First-principles data

formula, space group, system, theory, remark, maximum site-projected spin moment [Bohr magnetons]
monoclinic NbO4Ti, #14, "(001)-oriented surface, film thickness 5.1 Å", PBE, doubtful, 0.348
trigonal S3SeVW, #156, -, HSE03, -, 0.999